Within PBEsol (partly with r2SCAN force constants) + T-matrix and Boltzmann transport, the point defect Ge_C in 4H-SiC (4H, C(h) site, neutral defects at 1×10²⁰ cm⁻³, 300 K, RTA) (remark: the same calculation in r2SCAN missed its lab check) is found to have a phonon frequency at 50% cumulative lattice thermal conductivity of 2.6 THz and a phonon mean-free-path threshold below which 50% of heat conduction occurs of 1500 nm.